First-principles data

formula & symmetry & case & functional & remark & result \\
\hline
TlGaSn$_2$Te$_6$ & #1 & - & r²SCAN+rVV10 & - & magnetization M 0.00 μB per atom \\
K$_2$AuAs & #63 & gap: HSE06, wavelength: 589, thickness: 500 & r²SCAN+rVV10 with independent particles and HSE06's gap, where absorption reaches 1 per μm & 0.51 eV above the gap & photon energy at which the absorption coefficient reaches 1 μm⁻¹ 2.04 eV \\
HgAlO$_2$ & #194 & - & r2SCAN & the magnetic order is undecided & largest atom-resolved magnetic moment 0.08 Bohr magnetons; saturation magnetization 0.06 T; spin polarization ratio at the Fermi energy (absolute value) 17 %; magnetic energy difference ΔE = E$_{other}$ − E$_{FM}$ (lowest-energy other order) 2 meV per magnetic atom \\
Li$_2$MoO$_3$S & #31 & - & r²SCAN+rVV10 & - & magnetization M 0.00 μB per atom \\
TaNbN$_2$Cl$_2$ & #11 & - & r²SCAN+rVV10 & - & magnetization M 0.00 μB per atom \\
AgBiHgBr$_6$ & #146 & - & r²SCAN+rVV10 & - & volume per atom 30.3 Å³/atom \\
InHfS$_3$Cl & #51 & - & r²SCAN+rVV10 & - & density 5.04 g/cm3; energy above the convex hull of competing phases 87 meV atom⁻¹; atomization energy per atom 4.68 eV atom⁻¹ \\
CaHf$_2$SeS$_3$ & #6 & - & r²SCAN, for the best-conducting or the mean polarisation & - & energy ħω_pl of the lowest plasma resonance (highest-conductivity or mean polarisation) 1.86 eV \\